DFT results

Cd$_{2}$Hg$_{8}$Se$_{3}$S$_{5}$Te$_{2}$ [C2, No. 5]
functional: r2SCAN+D3(BJ)-ATM
remark: doubtful: it includes the strain energy of another functional's geometry
enthalpy of mixing ΔH$_{mix}$ from the I-4m2 end members CdHg$_{4}$Se$_{4}$Te and CdHg$_{4}$S$_{4}$Te: 9.846 meV/atom